Calculated properties

1. Cr₂SiO₄ (Fddd), temperature: 600: HSE 4ph share of the total scattering rate of heat-carrying phonons at 600 K (HSE06 phonon BTE) 17.9 %, Λ at κ_cum/κL = 0.5 (HSE06 phonon BTE, 600 K) 17.3 nm